{"compound": "TmScRh2Te2", "space_group": "P21/m", "method": "r2SCAN+rVV10", "energy of formation [eV per atom]": -1.02}
{"compound": "Na₂BiAsS₄", "space_group": "#1", "method": "r2SCAN+rVV10", "energy of formation [eV per atom]": -0.77}